Simulation summary

compound	space group	system	method	remark	result
CaLa2Si2	P4/mbm	substitutional germanium on the silicon site, site fraction 1/12	r²SCAN+SOC	-	density of states within about 0.4 eV of the Fermi level 0.441 states/eV per atom
Zr2Sn3S5Se5	Cm	sheet, number of layers: 2	DFT-LDA	-	density of states within about 0.2 eV of the Fermi level 0.155 states/eV per atom
TiNi2Cu	P4/mmm	(110) surface, 8.6 Å film	vdW-DF3-opt1	-	density of states within about 0.2 eV of the Fermi level 0.515 states/eV per atom
Sr4Mg3	Cmmm	substitutional indium on the magnesium site, site fraction 1/12	PET-MAD-S 1.6 (machine-learned potential)	-	substitution energy -0.76 eV
Ir4CoAl5	P4/mmm	-	BEEF-vdW	-	net magnetic moment 0.04 μB/atom
HfAsO4F	C2/m	neutral arsenic vacancy, 28-site supercell, all Δμ = 0 relative to the elemental phases	r²SCAN+D3(BJ)	doubtful: it includes the strain energy of another functional's geometry	formation energy 9.87 eV
W4Pt5Cu (101) surface	P4/mmm	10.8 Å slab	r2SCAN meta-GGA	-	calculated band gap 0.00 eV
alamosite (lead metasilicate)	-	neutral lead vacancy (site 3 of 3), 60-site supercell, all Δμ = 0 relative to the elemental phases	SevenNet-0 (machine-learned potential)	-	formation energy 3.36 eV